Simulation summary

Crystal  System  Method  Remark  Quadrupole coupling C_Q of ¹⁷O [MHz]  Field-gradient asymmetry η
amorphous InGaZnO4 of low density (5.53 g/cm³)  O atom (bonded to 1 In, 1 Ga and 2 Zn; 3.71 Å from the defect) at an O vacancy holding one H (charge +1; as H on metal; the missing O was bonded to 1 Ga and 2 Zn; nearest metals Ga at 1.7 Å, Zn at 1.8 Å, Zn at 2.4 Å, Zn at 3.3 Å and Zn at 3.4 Å)  DFT (r2SCAN)  such values missed their lab check; a learned potential made the glass  -2.56  0.80